First-principles data

[r2SCANh] triclinic PbTi₈Si₁₅O₄₈ [#1]: energy of formation = -3.0 eV/atom
[r2SCAN meta-GGA] B1 ThC: volume = 19 Å³/atom
[r2SCAN meta-GGA] tetragonal Li₅IrSn₂ [#115], element: Ir: surface energy of the lowest termination of the easiest face = 0.63 J/m², work function of the lowest termination of the easiest face = 3.61 eV, share of Ir in the easiest face as seen from above = 0.00 %
[r2SCAN meta-GGA] Fe6GeAs [P-6m2]: net moment = 2.0 μB/atom
[r2SCAN+rVV10] Cs2LiLuCl6 [Fm-3m]: hole self-trapping energy = 0.75 eV, depth of the self-trapped hole's level = 2.55 eV
[r2SCAN meta-GGA] monoclinic Ba₂Cu₂HfS₅ [#12], V(S)[0]: change of the net moment by a vacancy = 0.00 μB
[DFT (PBEsol)] trigonal Zr₃Ta₈C₇ [#164]: shear modulus = 158 GPa, Young's modulus = 394 GPa
[r2SCAN+rVV10] orthorhombic Cs₂GeCl₄ [#62], treated as non-magnetic: energy of formation = -1.8 eV/atom
[r2SCAN meta-GGA] Zr2O [P-31m]: mean surface energy of the equilibrium shape = 1.78 J/m², share of the equilibrium shape on its main form of face = 41 %, flatness of the equilibrium shape = 1.04, elongation of the equilibrium shape = 1, sphericity of the equilibrium shape = 0.94, formation energy of a 5 nm particle = -1.761 eV per atom
[r2SCAN meta-GGA] cubic Ta₃CoGe₂C [#227]: bulk modulus = 227 GPa
[r2SCAN+rVV10] diopside (CaMgSi₂O₆): bulk modulus = 121 GPa; vs measured: bulk modulus 113 GPa (diopside)
[r2SCAN meta-GGA] orthorhombic Nb₂MnFeSi₂ [#26]: density = 6.95 g/cm³, energy above competing phases = -7 meV/atom, cohesive energy = 5.61 eV/atom, states at Fermi level = 0.41 per eV per atom
[r2SCAN+U] monoclinic GaMoO₃ [#15]: bulk modulus = 151 GPa
[r2SCAN meta-GGA] hexagonal K₂HfO₃ [#193]: density = 5.60 g/cm³, energy above competing phases = -29 meV/atom, cohesive energy = 5.50 eV/atom
[r2SCAN meta-GGA] trigonal Ni₂Ga₃ [#156]: shear modulus = 66 GPa, Young's modulus = 170 GPa
[r2SCAN meta-GGA] HfHg [P4/mmm]: net moment = 0.0 μB/atom
[r2SCAN meta-GGA] orthorhombic TaO(AsO₄) [#36], V(O)[0]: change of the net moment by a vacancy = 0.00 μB
[r2SCAN+rVV10] hexagonal Rb₂Na [#194], (112̄3) surface plane: surface energy = 0.1 J/m2
[HSE06 hybrid DFT] CuZn2AlS4 [P-42m]: calculated least direct gap = 2.79 eV, density = 3.76 g/cm³, energy above competing phases = 9 meV/atom
[r2SCAN meta-GGA] orthorhombic Zr₃In [#51]: shear modulus = 45 GPa, Young's modulus = 117 GPa
[r2SCAN meta-GGA] TaMoO4 [I41md]: largest atomic moment = 1.53 μB, magnetisation = 0.00 T, lead of parallel spins over the best other order = -45 meV per magnetic atom
[r2SCAN meta-GGA] rhombohedral Re₃CoSi₄ [#146], (101̄1) surface plane, treated as non-magnetic: surface energy = 2.3 J/m2
[r2SCAN+rVV10] rhombohedral Th₂CN [#166], (101̄4) surface plane: surface energy = 1.2 J/m2
[r2SCAN meta-GGA] hexagonal ErHfN₂ [#194]: energy of formation = -2.0 eV/atom
[a fit to the RPA's screening (on r2SCAN's bands)] rhombohedral LaAlO₃ [#167]: inverse range of the screening = 1.50 Å⁻¹
[DFT (PBEsol)] tetragonal Co₄Ni₃Pt₈ [#139]: volume = 13 Å³/atom
[HSE06 hybrid DFT] monoclinic Bi₂SbO₆ [#15]: energy of formation = -1.2 eV/atom
[r2SCAN meta-GGA] triclinic Y₂CuScO₆ [#2]: shear modulus = 78 GPa, Young's modulus = 202 GPa
[DFT (PBEsol)] tetragonal AlTiNbO₆ [#79]: density = 3.82 g/cm³, energy above competing phases = 100 meV/atom
[HSE06 hybrid DFT] orthorhombic Zr₂NbO₂N₃ [#63]: calculated band gap = 3.6 eV
[r2SCAN meta-GGA] orthorhombic Mn₃ZnB₄ [#47]: net moment = 0.0 μB/atom
[r2SCAN meta-GGA] Ni3IrSe8 [R-3]: net moment = 0.0 μB/atom